crystal  symmetry  case  method  remark  result
GaIn3TeS3  #6  -  GGA-PBEsol  -  cell volume per atom 24 Å³/atom
Nb2ScK3O8  #164  -  GGA-PBEsol  -  formation energy -2.6 eV per atom
Al4GaPAs4  #44  under 1.5 GPa  optB86b-vdW  -  cell volume per atom 22 Å³/atom
Ni5Hf  #65  ε_biax = +1.5% in the (100) plane  PET-OMAD-S (machine-learned potential)  without LO-TO splitting  highest optical phonon frequency at Γ 258 1/cm